* orthorhombic La$_{8}$IrRuZn$_{6}$ (Cmmm), at 2 GPa: r2SCAN distance from Ru to its farthest first-shell neighbor 3.130 Å, volume change -3.100 %
* YMn2Co2 (#139), +0.5% (110) biaxial strain: PBEsol (remark: doubtful) theoretical band gap E$_{g}$ 0.0 eV
* monoclinic Fe$_{3}$Ni$_{7}$ (C2/m), +3% biaxial strain in the (001) plane: HSE03 density of states within about 0.2 eV of the Fermi energy 0.229 states/eV per atom, spin polarisation in the vicinity of the Fermi level 2.82 %, highest spin moment of any atom 3.505 Bohr magnetons
* monoclinic CaClI (C2/m): PBEsol+D3(BJ) E$_{form}$ -2.4 eV per atom
* monoclinic La$_{3}$Cu$_{2}$Zn$_{4}$ (C2/m), +3.6% shear strain between [100] and [010]: rev-vdW-DF2 density of states within about 0.2 eV of the Fermi energy 0.876 states/eV per atom
* orthorhombic MnPt$_{4}$Zn$_{3}$ (Pmmm): BEEF-vdW (remark: doubtful: it includes the strain energy of another functional's geometry) E$_{form}$ -0.5 eV per atom
* rhombohedral MoWB$_{4}$ (R$\bar{3}$m), R-3m order with 0% unlike pairs: LAK theoretical band gap E$_{g}$ 0.0 eV
* Sn2MnTe4 (R-3m): r²SCAN+rVV10 volume per atom 30 A^3/atom
* triclinic CaGaAlSe$_{3}$Te (P1): PBEsol volume per atom 27 A^3/atom
* SrAuP (I-4m2): r2SCAN (remark: without LO-TO splitting) highest Γ-point phonon frequency 300 cm^-1
* hexagonal MgLi$_{5}$ (P$\bar{6}$2m): MACE-MPA-0 (machine-learned potential) volume per atom 20 A^3/atom
* tetragonal K$_{2}$Na$_{2}$PoTe (P4/nmm): DD-RSH-CAM theoretical direct gap E$_{g}$,dir 2.729 eV
* monoclinic NiAg$_{2}$CuO$_{4}$ (P2/m), -0.5% biaxial strain in the (001) plane: r2SCAN cell parameter a 5.035 Å, length of lattice vector b 2.947 Å, c 6.422 Å, mass per unit volume 7.313 g/cm^3, average distance from each atom to its closest neighbor 1.963 Å, min. Ag–1NN distance 2.070 Å
* tetragonal LuZnSn$_{2}$ (P4/nmm): HISS theoretical band gap E$_{g}$ 0.0 eV
* trigonal NbW$_{3}$Se$_{7}$Te (P3m1): HSE06+D3(BJ) E$_{form}$ -0.6 eV per atom
* orthorhombic HgZn$_{3}$Se$_{2}$Te$_{2}$ (Pmm2): PBEsol compression modulus 54 GPa
* cubic RbVN$_{2}$ (Fd$\bar{3}$m): SG4 min. optical phonon freq. at Γ (imag. as negative) -93.39 cm^-1, signed birefringence (n$_{ε}$ − n$_{ω}$) 0.000
* Co4Ni5 (I4/mmm): SevenNet-0 (machine-learned potential) (remark: without LO-TO splitting) highest Γ-point phonon frequency 289 cm^-1
* In3Se (R-3m): PBEsol+SOC theoretical band gap E$_{g}$ 0.0 eV
* tetragonal NaMnAsO$_{4}$ (I$\bar{4}$): PBEsol mass per unit volume 3.290 g/cm^3, average distance from each atom to its closest neighbor 1.849 Å, cell parameter a 5.004 Å, c 8.740 Å, average Mn-site bond length (4 nearest neighbors) 1.994 Å
* monoclinic Ti$_{5}$In$_{2}$ (C2/m), -1% uniaxial strain along [001]: PBEsol density of states within about 0.2 eV of the Fermi energy 1.049 states/eV per atom, E$_{strain}$ 0.742 meV atom⁻¹, axial stress under uniaxial loading (tensile positive) -1.022 GPa
* tetragonal ScZrBi (I4/mmm): LDA (remark: doubtful: it includes the strain energy of another functional's geometry) E$_{form}$ -0.6 eV per atom
* trigonal CoNi$_{2}$In$_{3}$ (P$\bar{3}$m1): r2SCAN E$_{form}$ 0.0 eV per atom
* rhombohedral KBa$_{2}$O$_{6}$Cl (R$\bar{3}$m): PBEsol (remark: doubtful: two programs disagree under PBEsol) direction-averaged hole mass m$_{h}$ (harmonic mean) 2.506 m_e